First-principles data

YFeC2 in P4/nmm, on the lattice of LuFeC2 / rVV10 / electronic DOS in a window of about ±0.2 eV centered on the Fermi energy 0.508 states/eV per atom / degree of spin polarisation around EF -49.33 % / highest spin moment of any atom 1.011 μ_B / magnetocrystalline anisotropy energy (positive for an easy axis) 0.020 meV per atom / magnetocrystalline anisotropy constant K (K > 0 for an easy axis) 0.282 MJ/m³ / mL (most magnetic element) 0.028 μ_B